Simulation summary

Compound & Case & Method & Remark & IR intensity per cell from the dynamic dipole normal to the surface [km/mol] \\
\hline
Si(110), with one H on each top Si atom & band of the symmetric Si-C stretch of CH3 bonded to Si (one mode per cell) at the reacting site after the step Si-H* + SiMe3(NMe2) → Si-SiMe3* + HNMe2, 1.3 nm² cell & GGA-PBEsol & not checked against measurements; the product may have lower forms & 5.5 \\